DFT results

freestanding Hf0.5Zr0.5O2 membrane with (001) faces and 6 cation layers, derived from the monoclinic P21/c polymorph, Hf and Zr in alternate planes, 2×1 cell, bare, doped with 1 Ta for Hf and 1 N for O per 53 Å² cell, dopants in the second cation layer at the face with the lower vacuum level before doping by r²SCAN on r²SCAN+rVV10 geometries (remark: the same calculation in r2SCAN+rVV10 missed its lab check) → segregation energy from the film's middle (negative if favorable) -0.081 eV per Ta
a free-standing (100) film of 6 cation layers cut from polar orthorhombic (Pca21) ZrO2, polar axis c, 1×2 cell, bare, doped with 1 Ta for Zr and 1 N for O per 51 Å² cell, dopants in the second cation layer by one-shot HSE06 on r²SCAN+rVV10 orbitals and geometries (remark: the same calculation in r2SCAN+rVV10 missed its lab check; the doped film is only metastable; the doped film is only metastable with the dopants in the middle) → segregation energy from the film's middle (negative if favorable) -0.144 eV per Ta